Computed values

a-InGaZnO4 model prepared by cooling at 270 K/ps, O atom (neighbours Zn at 1.92 Å (which has 4 O), In at 2.07 Å (5 O), In at 2.20 Å (6 O)), undefected host, quenched structure no. 1, broadening width 1 eV, energies corrected to reproduce the experimental peak in ZnO by r²SCAN with half a core hole (remark: not checked against measurements; a learned potential made the glass) -> absolute height of the 1st of 2 peaks in the oxygen K-edge absorption spectrum 1.12 Mb, O K-edge XAS peak cross-section (peak 2 of 2) 0.75 Mb
hydroxylated α-cristobalite SiO2(101) with 4.9 single silanols per nm², reaction O-AlMe(OiPr)* + H → O-Al(OiPr)(CH2)* + H2 (hydrogen abstraction by a radical; following O-H* + AlMe2(OiPr) → O-AlMe(OiPr)* + CH4; the grafted Al is bonded to one O and one OH of the surface), 1.63 nm² supercell by HSE06-D3(BJ)//r²SCAN+rVV10 (remark: not checked against measurements) -> ΔE‡ (from the adsorbed state) 0.27 eV, transition-state energy relative to the separated reactants 0.24 eV, E_a,rev (from adsorbed products) 0.36 eV, overall reaction barrier, maximum energy rise from any state to a subsequent state, including product desorption 0.27 eV
elementary step *RuF → *Ru + *F on Ru(0001) by RPBE//rev-vdW-DF2 -> activation energy from the adsorbed reactant 1.28 eV